We ran r²SCAN on vacancy-mediated migration of vanadium in hexagonal Hf (space group P63/mmc, hexagonal) (on the Hf sublattice, in a pair with one Hf vacancy) and found that its magnetic moment of V (in the lowest state) is 2.33 μB, its relaxation volume (in the lowest state) is -13.8 Å³ and its shortest V-Hf distance (in the lowest state) is 3.01 Å.

We ran PBEsol on r2SCAN geometries on vacancy-mediated migration of vanadium in cubic AuAl2 (space group Fm-3m, cubic) (on the Al sublattice, in a pair with one Al vacancy) and found that its magnetic moment of V (in the lowest state) is 1.08 μB.